DFT results

- Ba-Sr-Au-Bi compound BaSrAuBi in F-43m, No. 216: DFT (r2SCAN) hole effective mass (harmonic mean over directions) 0.231 m_e
- AlPS$_2$Se$_2$ in C2, No. 5: DFT (r2SCAN) (remark: doubtful) hole effective mass (harmonic mean over directions) 1.225 m_e
- Sr4Y3Sc5O16 in Pm: hybrid DFT (HSE06) hole effective mass (harmonic mean over directions) 2.041 m_e, ΔH$_{mix}$ relative to SrY$_2$O$_4$ (Pnma) and SrSc$_2$O$_4$ (Pnma) 18.91 meV atom⁻¹
- lithium lutetium sulfide LiLuS$_2$ in I4$_1$/amd, No. 141: SCAN+rVV10 hole effective mass (harmonic mean over directions) 0.552 m_e